| Formula | System | Functional | Remark | Separation between the palladium atom and each of its 4 nearest silicon atoms [Å] | Pd–Si bond-stretching stiffness for each of the 4 Si atoms closest to Pd [eV/Å²] |
|---|---|---|---|---|---|
| 4H-silicon carbide | Pd_C center, 4H polytype, C(h) site, q = 0 | DFT-PBEsol | from a small supercell, whose images affect the defect strongly | 2.26 | 11.0 |